Simulation summary

CH3CCH* dissociation to CH3CC* and H* on the Mo/N termination of β-Mo2N(001) / rev-vdW-DF2 / C-H distance in the transition state (breaking bond) 1.54 Å / magnitude of the transition state's imaginary frequency (rigid slab) 765 cm-1 / net Bader charge on the adsorbate in the transition state -1.04 e / zero-point correction to the forward barrier -0.10 eV
ZrSi2(021) slab with one Mo atom substituted at the Zr site 4.3 Å below its Si-terminated surface, axes c < a < b / RPBE on rescaled rev-vdW-DF2 geometries (remark: the same calculation in rev-vdW-DF2 missed its lab check on pure metals) / substitution energy (Mo taken from solid Mo, Zr returned to solid Zr) 1.74 eV / segregation energy (from the like site 4.6 Å deep, negative if this site is favored) -0.02 eV
amorphous Ga-Zn oxide (Ga:Zn = 2:1), Zn atom (bonded to 4 O; 3.07 Å from the defect) at an O vacancy holding one H (charge +1; as H on metal; the missing O was bonded to 2 Ga and 1 Zn; nearest metals Ga at 1.8 Å, Zn at 2.0 Å, Ga at 2.5 Å, Zn at 3.1 Å and Ga at 3.3 Å) / r2SCAN meta-GGA (remark: not checked against measurements; a learned potential made the glass; without the cell's charged background, about 0.2 eV higher per unit of positive charge; with the core hole its sign may differ) / initial-state Zn 1s binding-energy shift (relative to its element's mean in the defect-free film) 0.43 eV / initial-state Zn 1s binding-energy shift (relative to the same atom without the defect) 0.30 eV
Si-terminated C54-TiSi2(111) slab with one Rh-for-Si substitution in its top atomic layer, indexed with a < b < c / r²SCAN+rVV10 on rescaled rev-vdW-DF2 geometries (remark: the same calculation in rev-vdW-DF2 missed its lab check on pure metals; the clean surface is partly reconstructed) / substitution energy (Rh taken from solid Rh, Si returned to solid Si) 0.43 eV / segregation energy (from the like site 4.4 Å deep, negative if this site is favored) -0.05 eV
amorphous InGaZnO4 of low density (5.24 g/cm³), O atom (of a hydroxyl; neighbours In at 2.14 Å (which has 5 O), In at 2.16 Å (5 O), Zn at 2.26 Å (5 O); H at 0.984 Å; 0.98 Å from the defect) at interstitial H (charge +1; as a hydroxyl; nearest metals In at 2.6 Å, Zn at 2.6 Å, Ga at 2.7 Å, In at 2.8 Å and Zn at 2.8 Å) / LAK ΔSCF on r²SCAN geometries (remark: a learned potential made the glass; without the cell's charged background, about 0.2 eV higher per unit of positive charge) / core-level O 1s binding-energy shift (relative to its element's mean in the defect-free film) 1.83 eV
elementary step Al(N(CH3)2)Cl2* → Al(N(CH3)2)Cl* + Cl* over γ-TiAl(110) with Al termination / rev-vdW-DF2 / Al-Cl distance in the transition state (breaking bond) 3.40 Å / magnitude of the transition state's imaginary frequency (rigid slab) 50 cm-1 / net Bader charge on the adsorbate in the transition state -1.44 e / zero-point correction to the forward barrier -0.02 eV
H interstitial in amorphous In-Ga-Zn-O (In:Ga:Zn = 1:2:1), N = 171 atoms, sample 4 / DD-PBE0 (remark: a learned potential made the glass; the activation energy is too high, to judge by measurements) / long-range migration barrier from the deepest site (charge +1) 1.47 eV
amorphous Si3N4 with 4.3 NH2 and 4.3 NH per 100 Å² of surface, reaction N-H* + HfCp(NMe2)3 → N-Hf(C5H5)(NMe2)2* + HNMe2 (HfCp(NMe2)3 = (cyclopentadienyl)tris(dimethylamido)hafnium) at a full inhibitor layer of 1,2,4-triazole (bound by triazole + NH2* → C2H2N3* + NH3; 3.4 per nm²), at a gas pressure of 10 Pa, in a 1.16 nm² simulation cell / transition-state theory on optB88-vdW//r²SCAN+rVV10 (remark: not checked against measurements; an unconfirmed saddle; its edge-sharing tetrahedra may be unusually reactive; one patch of a glass that a learned potential made; the slab has a lower form; with estimated vibrations) / Arrhenius activation energy of the reaction from the adsorbed state (250 °C) 0.64 eV / log10 of the rate constant of the reaction from the adsorbed state in s⁻¹ (250 °C) 6.9 / log10 of the reaction probability per collision (250 °C) -4.4
cubic TaC (tantalum carbide) (space group No. 225), cleavage along the (110) plane, tantalum and carbon in the top layer of each fracture surface, split between planes spaced 1.58 Å apart / r²SCAN+rVV10 on r²SCAN geometries (remark: not checked against measurements; r2SCAN probably overstates the clean faces' magnetism) / rigid work of separation (both faces together, unrelaxed) 8.54 J/m² / peak traction (in rigid separation, estimated at r2SCAN's peak opening) 55.2 GPa
bare ruthenium(0001), Hf(NO3)4 adsorbed on a full inhibitor layer of acetic acid (bound by AcOH → C2H3O2* + ½ H2; 7.6 per nm²), 1.57 nm² supercell / transition-state theory on r²SCAN+rVV10 (remark: not checked against measurements; the adsorbed precursor is ionized, so this holds only at about one per cell; with estimated vibrations) / Arrhenius activation energy of molecular desorption (250 °C) 0.73 eV / log10 of the prefactor of molecular desorption in s⁻¹ (250 °C) 17.7 / log10 of the rate constant of molecular desorption in s⁻¹ (150 °C) 8.9 / log10 of the rate constant of molecular desorption in s⁻¹ (250 °C) 10.6 / log10 of the rate constant of molecular desorption in s⁻¹ (350 °C) 11.7
gas-phase dissociation SiCl(NHMe)⁺ → SiCl⁺ + NHMe / ωB97M-V//ωB97X-D3(BJ) (remark: not checked against measurements) / dissociation energy at 0 K 2.65 eV
a-Si2N2O, one Ne atom / r²SCAN on r²SCAN+rVV10 geometries (remark: not checked against measurements; a learned potential made the glass) / solution energy at the lowest site (from the free gas, negative if bound, median over 5 cells) 0.04 eV
Si(110), with one H on each top Si atom, reaction Si-H* + AsH3 → Si-AsH2* + H2, 1.25 nm² cell / optB88-vdW//r²SCAN+rVV10 (remark: r2SCAN+rVV10 missed its lab check on barriers) / activation barrier (from the adsorbed state) 1.99 eV / transition-state energy (relative to the separated reactants) 1.78 eV
hydrogen-covered germanium (111) surface, reaction SiHCl3(g) + H* → SiHCl2* + HCl(g) (exchange with a surface group; the two bonds swap partners) at a surface Ge atom, 1.25 nm² surface cell / rev-vdW-DF2//r²SCAN+rVV10 (remark: not checked against measurements) / adsorption energy before reaction (negative if bound) -0.23 eV / reaction energy (from the separated reactants to the separated products) 0.40 eV / reaction energy (from the separated reactants to the adsorbed products, before desorption) 0.21 eV / desorption energy of the gaseous product 0.19 eV
α-cristobalite SiO2(101) with 4.9 single silanols per nm², etch step (*O)3Si(OCH3) + HCl(g) → (*O)2SiCl(OCH3) + *OH (HCl breaking the Si-O back bond), 1.63 nm² cell / transition-state theory on r²SCAN+rVV10 (remark: this method missed its lab check on barriers) / log10 of the rate of crossing the barrier in s⁻¹ (from the gas at 1 Torr, per free site, 25 °C) -19.0 / log10 of the rate of crossing the barrier in s⁻¹ (from the gas at 1 Torr, per free site, 250 °C) -9.8 / log10 of the rate of crossing the barrier in s⁻¹ (from the gas at 1 Torr, per free site, 600 °C) -4.9 / log10 of the rate constant of crossing the barrier in s⁻¹ (from the adsorbed state, 25 °C) -16.8 / log10 of the rate constant of crossing the barrier in s⁻¹ (from the adsorbed state, 250 °C) -4.2 / log10 of the rate constant of crossing the barrier in s⁻¹ (from the adsorbed state, 600 °C) 2.5
amorphous In-Ga-Zn-O (In:Ga:Zn = 2:1:1), O atom (bonded to 1 In and 2 Ga; 2.84 Å from the defect) at interstitial H (charge -1; as a hydroxyl; nearest metals Ga at 2.4 Å, In at 2.7 Å, In at 2.7 Å, In at 2.8 Å and In at 2.8 Å) / LAK on r²SCAN geometries (remark: such values missed their lab check; a learned potential made the glass; metals trap two of the electrons, and in HSE06 such forms are almost never as stable as charge +1) / quadrupole coupling C_Q of ¹⁷O 3.14 MHz